Calculated properties

Within PBE0-D3(BJ)//ωB97X-D3(BJ), the gas-phase proton-transfer reaction W(CH<sub>3</sub>)<sub>5</sub>(OH) + H<sub>2</sub>O → W(CH<sub>3</sub>)<sub>4</sub>(OH)<sub>2</sub> + CH<sub>4</sub> (remark: the same calculation in ωB97M-V missed its lab check on activation energies) is found to have an activation enthalpy at 298 K (from separated reactants, singlet path) of 40.7 kJ/mol.
Within RPBE//rev-vdW-DF2, Ir(CH<sub>2</sub>CHCH<sub>2</sub>)<sub>3</sub>* dissociation to Ir(CH<sub>2</sub>CHCH<sub>2</sub>)<sub>2</sub>(CH<sub>2</sub>CHCH)* + H* on H/Ir(211) with an initial coverage of 5.5 H atoms/nm² (cell cross-section 1.82 nm^2) (remark: the barrier may be too high, as the path starts above the reactants' lowest state) is found to have an activation barrier from the adsorbed reactant of 0.53 eV and an energy of the transition state less that on the clean surface, both relative to the gas of 2.56 eV.